Simulation summary

## α-cristobalite SiO2(101) slab bearing 4.9 single silanols (≡Si-OH) per square nanometer of surface, band of the antisymmetric Ta-O stretch of OH bonded to Ta (mixed with the bend of OH bonded to Ta; one mode per cell) at the reacting site before the step Ta-O-H* + HfCl4 → Ta-O-HfCl3* + HCl (earlier: TaCl5 binds at O-H and loses Cl as HCl, then H2O replaces the grafted group's Cl with OH, releasing HCl (four times)), 1.6 nm² supercell
PBEsol results
remark: not checked against measurements; rough, from few k-points
IR band intensity per simulation cell (sum over both field directions parallel to the surface): 120 km/mol